Calculated properties

hexagonal K4Po3 (P6_3/mmc) was studied in r2SCAN+rVV10, where its frequency of the lowest Γ-point optical mode equals 15 cm^-1 and its highest zone-centre vibrational frequency including the LO shift equals 134 cm^-1.

Within PBEsol, hexagonal Zn2Ni3Ca (P6/mmm) is found to have a bulk resistivity at room temperature of 11 μΩ cm.

Li2CaGeO4 (I-42m) was studied in HSE06, where its computed minimum direct band gap equals 6.18 eV.

Within PBEsol, orthorhombic potassium cyanate (Amm2) is found to have an ion-clamped dielectric constant of 2.09, a frequency of the lowest Γ-point optical mode of 50 cm^-1 and a highest zone-centre vibrational frequency including the LO shift of 2269 cm^-1.

Within r2SCAN, static, by perturbation theory, NaBiTi2O6 (Pc) is found to have a static SHG coefficient d for parallel polarizations in the optimal direction of 25.51 pm/V and a static Kurtz–Perry coefficient d_KP of 13.89 pm/V.

tetragonal Ga2B4P6O24 (P-4) (temperature: 300) was studied in PBEsol, where its largest eigenvalue of the κ_l tensor at 300 K (Peierls–Boltzmann equation, DFT-PBEsol) equals 9.45 W/(m·K), its average κ_L at 300 K without isotope scattering (PBEsol, phonon BTE) equals 7.36 W/(m·K), its proportion of heat-carrying phonon scattering caused by 4-phonon interactions at 300 K (Peierls-Boltzmann equation, DFT-PBEsol) equals 31 % and its MFP above which phonons contribute half of κ_L at 300 K from the Boltzmann transport equation with PBEsol equals 15.5 nm.

Within PBEsol, quasi-harmonic to first order, Ni3Si6As2P7 (Imm2) is found to have a direction-averaged linear CTE at 300 K from PBEsol of 2.8 ×10⁻⁶ K⁻¹, a mean linear CTE (300–1000 K, PBEsol) of 4.0 ×10⁻⁶ K⁻¹, a GGA-PBEsol mean Grüneisen coefficient at 300 K of 0.45 and a thermal pressure coefficient αK_T at 300 K (PBEsol) of 0.90 MPa/K.

Within r2SCAN, hexagonal Al2Ca3Si4 (P-62m) is found to have a density ρ of 2.45 g/cm³, a formation energy ΔE_cp relative to the most competing phases of 56 meV per atom, an atomization energy per atom of 3.98 eV/atom and a density of states at the Fermi level of 0.41 per eV per atom.

LiMg2O2 (R-3m) was studied in r2SCAN+rVV10, from the optical spectrum, where its conduction-electron plasma energy equals 2.38 eV.

CdBeSi2O6 (C222) was studied in r2SCAN, of the electrons alone, at long wavelengths, where its refractive index n equals 1.631 and its optical anisotropy Δn equals 0.074.

tetragonal BiMgAcAs (I4/mmm) was studied in r2SCAN+rVV10, where its density ρ equals 7.88 g/cm³, its formation energy ΔE_cp relative to the most competing phases equals 168 meV per atom, its atomization energy per atom equals 3.70 eV/atom and its density of states at the Fermi level equals 0.37 per eV per atom.

triclinic HgMgPO4 (P-1) was studied in r2SCAN+rVV10, where its ΔE_f equals -2.3 eV/atom.

orthorhombic V3CP (Cmcm) was studied in r2SCAN, where its ΔE_f equals -0.8 eV/atom.

tetragonal MoTi2Ge2 (P4/mbm) was studied in r2SCAN, where its density ρ equals 7.19 g/cm³, its formation energy ΔE_cp relative to the most competing phases equals -19 meV per atom, its atomization energy per atom equals 5.14 eV/atom and its density of states at the Fermi level equals 0.30 per eV per atom.

cubic PtBa4S3 (Pm-3m) was studied in HSE06, where its computed minimum direct band gap equals 2.39 eV.

Within r2SCAN, orthorhombic SnCaCs2O4 (Pca2_1) is found to have a computed E_g of 3.5 eV.